## Sm2O2S (space group P-3m1), (10-11) surface, 8.9 Å film
PBEsol results
mean nearest-neighbour (NN) spacing: 2.313 Å
separation of the film's two opposite outermost atomic planes: 7.739 Å
min. internuclear distance: 2.115 Å

## orthorhombic MgCN2 (space group Pnma), (010) face, 8.1 Å thick layer
HSE06 results
mean nearest-neighbour (NN) spacing: 1.440 Å
separation of the film's two opposite outermost atomic planes: 6.662 Å
min. internuclear distance: 1.213 Å

## tetragonal MgInSnBi (space group P4mm), (110) face, 12.2 Å thick layer
r²SCAN results
mean nearest-neighbour (NN) spacing: 3.082 Å
separation of the film's two opposite outermost atomic planes: 9.740 Å
min. internuclear distance: 2.952 Å

## orthorhombic In2AlAs3 (space group Imm2), (010) face, 18.9 Å thick layer
r²SCAN results
mean nearest-neighbour (NN) spacing: 2.520 Å
separation of the film's two opposite outermost atomic planes: 17.15 Å
min. internuclear distance: 2.449 Å

## trigonal CoCl3 (space group P-31m), two-dimensional structure, thickness of 3 layers
r2SCAN+rVV10 results
mean nearest-neighbour (NN) spacing: 2.238 Å
thickness excluding van der Waals radii: 14.03 Å
average layer-to-layer distance: 5.748 Å

## rhombohedral HgInPSe (space group R3m), (11-20) face, 6.3 Å thick layer
HSE06 results
mean nearest-neighbour (NN) spacing: 2.520 Å
separation of the film's two opposite outermost atomic planes: 4.632 Å
min. internuclear distance: 2.450 Å

## SrMgAg2Zn2 (space group P-3m1), (10-10) surface, 11.7 Å film
r²SCAN results
mean nearest-neighbour (NN) spacing: 2.763 Å
separation of the film's two opposite outermost atomic planes: 10.35 Å
min. internuclear distance: 2.563 Å

## tetragonal NiCu4Al5 (space group P4/mmm), (110) face, 8.3 Å thick layer
r²SCAN results
mean nearest-neighbour (NN) spacing: 2.509 Å
separation of the film's two opposite outermost atomic planes: 6.500 Å
min. internuclear distance: 2.382 Å

## monoclinic Ga2Al3O8 (space group C2/m), (100) face, 9.0 Å thick layer
r²SCAN results
mean nearest-neighbour (NN) spacing: 1.824 Å
separation of the film's two opposite outermost atomic planes: 7.035 Å
min. internuclear distance: 1.779 Å

## tetragonal YZnSbO (space group P4/nmm), (100) face, 6.1 Å thick layer
r²SCAN results
mean nearest-neighbour (NN) spacing: 2.381 Å
separation of the film's two opposite outermost atomic planes: 4.927 Å
min. internuclear distance: 2.104 Å

## MnSeF (space group P3m1), sheet, 3 layers
r2SCAN+rVV10 results
mean nearest-neighbour (NN) spacing: 2.277 Å
thickness excluding van der Waals radii: 13.20 Å
average layer-to-layer distance: 5.335 Å

## cubic MgScGa (space group F-43m), (110) face, 6.8 Å thick layer
r²SCAN results
mean nearest-neighbour (NN) spacing: 2.745 Å
separation of the film's two opposite outermost atomic planes: 4.670 Å
min. internuclear distance: 2.715 Å

## Hg2SnSiAs4 (space group I-4), (100) surface, 15.0 Å film
r²SCAN results
mean nearest-neighbour (NN) spacing: 2.493 Å
separation of the film's two opposite outermost atomic planes: 14.86 Å
min. internuclear distance: 2.354 Å

## Mn2FeCo, (11-20) surface slab, ~7 Å thick, outermost Mn replaced by Ni
PBEsol results
remark: doubtful
mean nearest-neighbour (NN) spacing: 2.363 Å
thickness excluding van der Waals radii: 6.149 Å
distance from a substituent to the closest unsubstituted atom of the slab: 2.369 Å

## MgCd2Te3 (space group Cmc21), (110) surface, 13.5 Å film
HSE06 results
mean nearest-neighbour (NN) spacing: 2.775 Å
separation of the film's two opposite outermost atomic planes: 12.99 Å
min. internuclear distance: 2.715 Å

## cubic ordered Ba0.5Sr0.5 (space group Fd-3m), (111) face, 11.0 Å thick layer
r²SCAN results
mean nearest-neighbour (NN) spacing: 4.113 Å
separation of the film's two opposite outermost atomic planes: 9.757 Å
min. internuclear distance: 4.060 Å

## trigonal CaZn2Bi2 (space group P-3m1), (10-11) face, 7.0 Å thick layer
r²SCAN results
mean nearest-neighbour (NN) spacing: 2.814 Å
separation of the film's two opposite outermost atomic planes: 4.123 Å
min. internuclear distance: 2.665 Å

## tetragonal TaMoN (space group P4/nmm), (110) face, 4.3 Å thick layer
r²SCAN results
mean nearest-neighbour (NN) spacing: 2.155 Å
separation of the film's two opposite outermost atomic planes: 2.317 Å
min. internuclear distance: 2.131 Å

## monoclinic Ti2NbPd8 (space group C2/m), (001) face, 18.0 Å thick layer
r²SCAN results
mean nearest-neighbour (NN) spacing: 2.627 Å
separation of the film's two opposite outermost atomic planes: 17.23 Å
min. internuclear distance: 2.481 Å

## RuRh2Co (space group R-3m), (11-20) surface, 4.0 Å film
PBEsol results
mean nearest-neighbour (NN) spacing: 2.441 Å
separation of the film's two opposite outermost atomic planes: 2.474 Å
min. internuclear distance: 2.215 Å

## tetragonal Mg2CdN2 (space group I4/mmm), (110) face, 4.4 Å thick layer
r²SCAN results
mean nearest-neighbour (NN) spacing: 2.098 Å
separation of the film's two opposite outermost atomic planes: 2.657 Å
min. internuclear distance: 2.074 Å

## trigonal FeCo2 (space group P-3m1), (11-20) face, 7.9 Å thick layer
PBEsol results
mean nearest-neighbour (NN) spacing: 2.367 Å
separation of the film's two opposite outermost atomic planes: 5.997 Å
min. internuclear distance: 2.327 Å

## tetragonal Zr4N3 (space group I4/mmm), (100) face, 11.4 Å thick layer
r²SCAN results
mean nearest-neighbour (NN) spacing: 2.233 Å
separation of the film's two opposite outermost atomic planes: 9.329 Å
min. internuclear distance: 2.179 Å

## Ga4Se3S (space group Cm), sheet, 1 layer
r2SCAN+D3(BJ) results
mean nearest-neighbour (NN) spacing: 2.407 Å
thickness excluding van der Waals radii: 4.798 Å
a-axis lattice constant: 3.709 Å
lattice constant b: 6.417 Å

## orthorhombic Sc5ZrRh6 (space group Cmmm), (010) face, 13.5 Å thick layer
r²SCAN results
mean nearest-neighbour (NN) spacing: 2.734 Å
separation of the film's two opposite outermost atomic planes: 11.59 Å
min. internuclear distance: 2.615 Å

## Ti3Rh2Pd (space group P4/mmm), (110) surface, 8.2 Å film
r²SCAN results
mean nearest-neighbour (NN) spacing: 2.594 Å
separation of the film's two opposite outermost atomic planes: 6.810 Å
min. internuclear distance: 2.505 Å

## tetragonal Y5PtZn4 (space group P4/mmm), (101) face, 3.5 Å thick layer
r²SCAN results
mean nearest-neighbour (NN) spacing: 2.816 Å
separation of the film's two opposite outermost atomic planes: 2.983 Å
min. internuclear distance: 2.680 Å

## monoclinic TaW2Mo8 (space group C2/m), (100) face, 11.2 Å thick layer
r²SCAN results
mean nearest-neighbour (NN) spacing: 2.583 Å
separation of the film's two opposite outermost atomic planes: 10.30 Å
min. internuclear distance: 2.420 Å

## tetragonal CuIn5 (space group I4/mcm), (100) face, 3.5 Å thick layer
r²SCAN results
mean nearest-neighbour (NN) spacing: 2.763 Å
separation of the film's two opposite outermost atomic planes: 1.680 Å
min. internuclear distance: 2.745 Å

## W2Mo (space group Cmcm), (010) surface, 13.3 Å film
r²SCAN results
mean nearest-neighbour (NN) spacing: 2.695 Å
separation of the film's two opposite outermost atomic planes: 11.08 Å
min. internuclear distance: 2.660 Å

## trigonal CsTiO6I (space group P312), (11-20) face, 5.2 Å thick layer
HSE06 results
mean nearest-neighbour (NN) spacing: 1.900 Å
separation of the film's two opposite outermost atomic planes: 4.516 Å
min. internuclear distance: 1.628 Å

## Ni2Ga2Al, (11-20) surface slab, ~8 Å thick, indexed on the ordered crystal's axes, outermost Al replaced by Sn
PBEsol results
mean nearest-neighbour (NN) spacing: 2.400 Å
thickness excluding van der Waals radii: 6.839 Å
distance from a substituent to the closest unsubstituted atom of the slab: 2.512 Å